Calculated properties

When a Li atom occupying a Mg lattice site in magnesium cadmium telluride MgCd4Te5 (space group R3m) (in the growth that favours it most) is calculated with r²SCAN+rVV10 with HSE06 band edges, the formation energy at the VBM for charge state +1 is 1.20 eV, the formation energy at the VBM for charge state 0 is 1.00 eV and the formation energy at the VBM for charge state -1 is 1.09 eV. We ran r2SCAN on a (100) slab of strontium gallium silicide Sr2GaSi3 (space group Pmm2) (top layer SrSi2, then SrGaSi) and found that its work function φ is 3.35 eV. When a missing O atom in barium strontium oxide BaSr2O3 (space group Immm) (site 2d at 0.5 0 0.5) is calculated with r²SCAN with HSE06 band edges (remark: further charges may be stable), the zero-phonon energy for hole capture at a centre of charge +1 is 2.11 eV, the Franck–Condon relaxation energy on hole trapping by the +1 charge state is 0.62 eV, the mean phonon energy Eph for capture of a hole by the +1 charge state is 41 meV, the lower limit on the Huang–Rhys factor for hole capture by a center of charge +1 is 15.1, the classical NMP hole-capture barrier (initial charge state +1) is 0.88 eV and the peak photon energy emitted if hole capture by the +1 charge state is radiative is 1.49 eV. When S on In's site in SrIn2S4 (space group Fddd) (site 32h at 0.09 0 0.95, in the growth that favours it most) is calculated with r²SCAN+rVV10 with HSE06 band edges, the formation energy at the VBM for charge state +3 is -0.38 eV, the formation energy at the VBM for charge state +2 is 0.05 eV, the formation energy at the VBM for charge state +1 is 0.80 eV, the formation energy at the VBM for charge state 0 is 1.68 eV and the formation energy at the VBM for charge state -1 is 3.17 eV. We ran r2SCAN on Ca on Hf's site in monoclinic HfO2 (space group P21/c) (remark: the host may rearrange around Ca_Hf(0)) and found that its metastable (0/−) charge transition level above the VBM is 0.52 eV. When a configurationally random alloy of CdTe0.629S0.371 (space group F-43m) is calculated with HSE06, the theoretical SOC-corrected band gap is 1.33 eV, the theoretical bowing parameter b of the energy gap is 1.15 eV and the band gap bowing with SOC is 1.25 eV. When a Mg atom occupying a La lattice site in La3ONS2 (space group C2/m) (site 4i at 0.2 0 0.67) is calculated with r²SCAN with HSE06 band edges, the number of unpaired spins in charge state 0 is 1 and the number of unpaired spins in charge state -1 is 0.00. We ran r2SCAN on a configurationally random alloy of TiAl0.5Ga0.5 (space group P4/mmm) and found that its formation energy from the elements is -0.49 eV/atom. When a Gd atom occupying a Ca lattice site in rhombohedral alite (tricalcium silicate) (site 9b at 0.15 0.85 0) is calculated with r²SCAN with HSE06 band edges (remark: further charges may be stable; The perfect crystal gains by a distortion that a defect or a carrier set off in another calculation, so it is probably unstable at 0 K, and these numbers are for the undistorted form), the number of unpaired non-4f electrons (q = +1) is 0.00 and the number of unpaired non-4f electrons (q = 0) is 1. When the (110) surface of LuRh3B (space group Pm-3m) (ending in LuRhB over 2 Rh) is calculated with r2SCAN, the work function φ is 3.62 eV. When a Ti-on-Pb antisite defect in lead titanate (space group C2/c) is calculated with DD-RSH-CAM, the (2+/+) charge transition level above the VBM is 2.95 eV, the (2+/+) charge transition level below the CBM is 1.79 eV, the (+/0) charge transition level above the VBM is 3.44 eV, the (+/0) charge transition level below the CBM is 1.31 eV, the (0/−) charge transition level above the VBM is 3.57 eV and the (0/−) charge transition level below the CBM is 1.18 eV. When a magnesium–oxygen divacancy in magnesium oxide is calculated with r2SCAN, the (+/0) charge transition level above the VBM is -0.05 eV, the (0/−) charge transition level above the VBM is 3.00 eV and the (−/2−) charge transition level above the VBM is 4.33 eV.